Simulation summary

indium manganite (10-11) (P6_3/mmc, no. 194), terminated by half a plane of In over 2 O, from the bulk band edges by r2SCAN+U → electron affinity χ 4.0 eV